We ran LAK on AgNiSO4F [P-1] and found that its largest local magnetic moment (spin contribution) is 1.757 Bohr magnetons. We ran HISS on MnSbO$_{4}$ [P2/c, monoclinic] and found that its largest local magnetic moment (spin contribution) is 3.497 Bohr magnetons.